Computed values

[HISS] SiO2 on Si(001), Si dangling bond (backed by three Si, a model of the Pb1 centre) with added CH3 near the interface, 0.7 Å into the Si from interface 2 (remark: one site in one model; shallow levels aren't counted; a lower structure may be missing): stable charge state throughout the Si band gap = 0.00 e
[BEEF-vdW on rescaled rev-vdW-DF2 geometries] Hf substituting for one Si atom in the top layer of the Co/Si-terminated CoSi(100) surface (remark: the same calculation in rev-vdW-DF2 missed its lab check on pure metals): impurity segregation energy, E(this site) − E(same site type 4.4 Å deep) = -0.86 eV
[PBEsol on rescaled r2SCAN geometries] copper (Cu) in Fm-3m, (111) cleavage through a layer of substitutional W on Cu sites, 4.52 W per nm² or 1 per 4 primitive cells of the plane, neutral cell, cut between atomic planes 2.06 Å apart (remark: not checked against measurements; may be of another magnetic state): rigid ΔW_sep per W atom (doped minus pure crystal) = 0.42 eV, σ_max of the rigid traction–separation curve (estimated at the r²SCAN peak position) = 26.2 GPa, relative shift of the maximum traction from the pure-crystal value, estimated at the opening of maximum traction in r2SCAN = 10.4 %
[r2SCAN+rVV10] clean (111) surface of platinum, reaction Hf(NEtMe)4 → C12H31HfN4* + H* (by C-H scission; Hf(NEtMe)4 = tetrakis(ethylmethylamido)hafnium), 1.07 nm² cell (remark: this method missed its lab check on barriers; crowded by its periodic images; its electronic state is in doubt): activation barrier from the adsorbed state = 0.74 eV, ETS − E(separated reactants) = -3.48 eV
[HSE06] monoclinic hafnium oxide in P2₁/c, hydrogen interstitial defect, charge -1: H–O distance to the 2nd nearest O atom = 2.14 Å, k_stretch(H–O) for the 2nd closest O atom to H = 3.7 eV/Å², 3rd shortest H–O interatomic distance = 2.15 Å, H–O stretching force constant for the 3rd nearest O atom = 3.1 eV/Å², interatomic distance r(H–O) to the 4th closest O atom = 2.24 Å, H–O stretching force constant for the 4th nearest O atom = 2.9 eV/Å²
[RPBE] niobium (Nb), indium substitutional (remark: the same calculation in PBEsol missed its lab check): trace of the relaxation volume tensor = 3.6 Å^3, dE_f/dε for biaxial strain in the (110) plane, tension positive = -19 meV/%, ∂E_form/∂ε for [100] uniaxial loading with free lateral relaxation, tensile strain positive = -11 meV/%
[r2SCAN] zirconium nitride (ZrN) in Fm-3m, in tension along [100], other stresses relaxed (remark: past the first instability in r2SCAN): lateral strain normal to both the tensile axis and [010] at 10% elongation = -1.4 %, lateral strain normal to both the tensile axis and [010] at 12.5% elongation = -1.8 %, lateral strain normal to both the tensile axis and [010] at 15% elongation = -2.1 %
[transition-state theory on ωB97M-V//r2SCAN+rVV10] methylated amorphous SiO₂ with 2.8 Si-CH₃/nm² and 1.4 OH/nm² (model of SiOCH), H2 adsorbed on a full inhibitor layer of butyl(dimethylamino)dimethylsilane (bound by SiMe2(nBu)(NMe2) + H* → SiC6H15* + C2H7N; 0.7 per nm²), 1.45 nm² cell, gas at 10 Pa (remark: r2SCAN+rVV10 missed its lab check on layers' densities and losses; one patch of a glass that a learned potential made; the slab may have a lower form): log10 θ_mol,eq (fractional, non-reactive) at 250 °C = -5.9
[r2SCAN (VASP)] aluminum (Al) in Fm-3m, substitutional Ta on the Al site at the (111) intrinsic stacking fault: relaxation volume Ω_rel in the bulk-like region distant from the fault = 1.3 Å^3
[r2SCAN + T-matrix] α-Al2O3 in R-3c, Co on Al's site, charge -1, 3 unpaired electrons (remark: not checked against measurements; the defect's scattering is probably a little low; a weak resonance can come from the cell's size; leaves out scattering by the defect's spin or reorientation): phonon-scattering resonance frequency f_res = 5.3 THz
[r2SCAN+rVV10] substrate-free Hf₀.₅Zr₀.₅O₂ film 6 cation layers thick, cut parallel to the (001) plane of the monoclinic P21/c crystal, Hf and Zr in alternate planes, with 2 H2O taken up on each face per 27 Å² cell (remark: not checked against measurements; sensitive to the arrangement of H): bond length averaged over cation layer 1 counting inward from the surface with the higher vacuum level E_vac = 2.139 Å, bond length averaged over cation layer 2 counting inward from the surface with the higher vacuum level E_vac = 2.132 Å, bond length averaged over cation layer 3 counting inward from the surface with the higher vacuum level E_vac = 2.133 Å, bond length averaged over cation layer 4 counting inward from the surface with the higher vacuum level E_vac = 2.133 Å, bond length averaged over cation layer 5 counting inward from the surface with the higher vacuum level E_vac = 2.132 Å, bond length averaged over cation layer 6 counting inward from the surface with the higher vacuum level E_vac = 2.139 Å
[r2SCAN] one N atom replacing one O atom in amorphous In-Ga-Zn oxide (In:Ga:Zn atomic ratio 3:1:2), charge +1, as N bonded to an O, with O bonded to In at 2.10 Å, and N bonded to Ga at 1.92 Å, In at 2.16 Å, In at 2.24 Å (remark: a learned potential made the glass): O-N bond length = 1.466 Å, highest harmonic vibrational frequency of the defect atoms (host fixed) = 859 1/cm, atoms-in-molecules (AIM) charge on that oxygen atom = -0.83 e, atoms-in-molecules (AIM) charge on that nitrogen atom = -0.89 e
[PBEsol + Boltzmann transport with a constant mean free path] ScCuSi in P-62m, r2SCAN structure (remark: the same calculation in r2SCAN missed its lab check; so anisotropic that a polycrystal's value can lie far from the mean): ordinary Hall coefficient R0 at 295 K in a weak field parallel to a (negative for electron-like carriers) = -8.83 ×10⁻¹⁰ m³/C, normal Hall coefficient at 295 K in a weak magnetic field parallel to c (negative for n-type conduction) = 19.9 ×10⁻¹⁰ m³/C, directional mean of the ordinary Hall coefficient for ωcτ ≪ 1 at 295 K (RH < 0 for electrons) = 0.740 ×10⁻¹⁰ m³/C
[rev-vdW-DF2] the reaction CHCCH* → CHC* + CH* on Si-terminated hexagonal MoSi2(10-11) (remark: this method missed its lab check): forward activation barrier from the adsorbed reactant = 1.89 eV
[HSE06 ΔSCF on r2SCAN geometries] silicon (Si), complex of a carbon interstitial defect and an antimony substitutional, charge +1, atom: Si with 1 C at 1.77 Å, 2 Si at 2.31 Å and 1 Sb at 2.69 Å, 1.8 Å from the defect (remark: such values missed their lab check; one k-point can split like atoms by about 0.3 eV; the frozen core may make Si's shifts 10 to 20% too large): ΔBE(Si 2p) vs. defect-free bulk = 0.77 eV
[RPBE ΔSCF on r2SCAN+rVV10 geometries] pristine molybdenum (110) substrate, C atom (bonded to H and 2 C) of intact adsorbed Pt(MeCp)Me3, coverage 0.89 per nm² (remark: its lab check passed, but had no case like this; partly dissociated, with a bond stretched by over 18%): Fermi-referenced C 1s XPS binding energy calibrated to a single measured peak = 283.72 eV